Simulation summary

Calculations on V3B4 (Immm) with anisotropic Eliashberg theory in r2SCAN yield an anisotropic Eliashberg Tc (r2SCAN) of 0.0 K. With anisotropic Eliashberg theory in r2SCAN, we obtain for rhombohedral AcGeNi2 (R-3m, rhombohedral) an anisotropic Eliashberg Tc (r2SCAN) of 0.0 K. With anisotropic Eliashberg theory in r2SCAN, we obtain for tetragonal O2PbZr2 (I4/mmm, tetragonal) an anisotropic Eliashberg Tc (r2SCAN) of 3.2 K.